Simulation summary

compound; space group; case; theory; remark; isotropic hf interaction constant a of ⁶⁹Ga [MHz]; dipolar hyperfine coupling T(⁶⁹Ga) (A∥ = A_iso + 2T) [MHz]
wurtzite gallium mononitride; P6_3mc, No. 186; F_N–Mn_Ga complex, charge +1, spin 5/2, about Cs symmetry, nucleus: Ga with 4 N at 1.90 to 1.96 Å, 3.24 Å from the atom with the most spin; r²SCAN on HSE06 geometries; "the isotropic part lacks core polarization; in a test radical the isotropic part was over 25% off the all-electron value"; 11.7; 0.80